Simulation summary

According to HSE06 hybrid DFT, MgPb3SnS5 (11-20) (R3m) (4.0 Å thick layer) has an ionization potential of 5.30 eV.
At the r2SCAN+D4 level, CsLiCdO2 (010) (P-1) (16.9 Å thick layer) (remark: doubtful: it includes the strain energy of another functional's geometry) shows a specific surface energy of 0.65 J m-2.